Computed values

Task: estimate the r2SCAN+rVV10 result for P63/mmc Hf(0001) on P-3m1 CaO2H2(0001).
Answer: shortest distance across 2.17 Å and interface dipole 3.37 eV

Task: estimate the r2SCAN+rVV10 result for Fd-3m C(110) on I4/mcm Ba3SiO5(001), fit 2.
Answer: shortest distance across 1.29 Å